Simulation summary

[r2SCAN+U] orthorhombic BeCoRhO4 (Pnma, orthorhombic): largest atomic magnetic moment = 2.40 μ_B, Js = 0.35 T, absolute DOS spin polarization at EF = 100 %, energy of the lowest non-ferromagnetic order relative to the ferromagnetic state = 29 meV per magnetic atom
[r²SCAN] monoclinic Ag15Pd2Ir15S32 (P2/m, monoclinic): calculated band gap with SOC = 0.00 eV
[r²SCAN] Na4IrPt6Ga6 (Im-3m): volume = 17 Å³ per atom
[r²SCAN] hexagonal Er6RuPd2 (P-62m, hexagonal): formation enthalpy = -0.6 eV atom⁻¹